DFT results

monoclinic Na3Cr2NpSe6 (C2/m, no. 12) by DFT-r2SCAN -> Se 4p-band center vs. VBM (occupied states) -3.06 eV
trigonal CsCaPuBr6 (P-31c, no. 163) by r2SCAN+U -> Br 4p-band center vs. VBM (occupied states) -1.95 eV
Ba2Ce3Se8 (C2/m) by r2SCAN+rVV10 -> Se 4p-band center vs. VBM (occupied states) -1.22 eV
monoclinic KInGa2I4 (P2/m, no. 10) by r2SCAN+rVV10 -> Ga 4s-band center vs. VBM (occupied states) -4.15 eV, 4p orbital population per Ga atom (occupied states) 1.1, 5p orbital population per I atom (occupied states) 5.3, I 5p-band center vs. VBM (occupied states) -2.71 eV
monoclinic Rb2Ag2PaTe4 (C2/m, no. 12) by r2SCAN+rVV10 -> Pa 5f-band center vs. VBM (occupied states) -0.66 eV, 5s orbital population per Te atom (occupied states) 1.7, Te 5s-band center vs. VBM (occupied states) -11.03 eV, 5p orbital population per Te atom (occupied states) 4.7, Te 5p-band center vs. VBM (occupied states) -2.52 eV
tetragonal MgBeSn2As4 (I-4, no. 82) by r2SCAN+rVV10 -> As 4p-band center vs. VBM (occupied states) -2.51 eV
monoclinic AuGaSe2 (Cc, no. 9) by r2SCAN+rVV10 -> Se 4p-band center vs. VBM (occupied states) -3.31 eV
tetragonal NaGaTe2 (I4/mcm, no. 140) by r2SCAN+rVV10 -> Te 5p-band center vs. VBM (occupied states) -2.06 eV
monoclinic BiIrBr6 (C2, no. 5) by r2SCAN+rVV10 -> Br 4p-band center vs. VBM (occupied states) -2.90 eV
CsTl2ZnCl5 (I4/mcm) by r2SCAN+rVV10 -> Zn 3d-band center vs. VBM (occupied states) -5.76 eV, 3p orbital population per Cl atom (occupied states) 5.6, Cl 3p-band center vs. VBM (occupied states) -1.91 eV
orthorhombic BaTh2ZnP4 (Cmcm, no. 63) by r2SCAN+rVV10 -> Zn 3d-band center vs. VBM (occupied states) -6.79 eV, 3p orbital population per P atom (occupied states) 4.1, P 3p-band center vs. VBM (occupied states) -1.63 eV
monoclinic Bi5CuS8 (C2, no. 5) by DFT-r2SCAN -> S 3p-band center vs. VBM (occupied states) -3.18 eV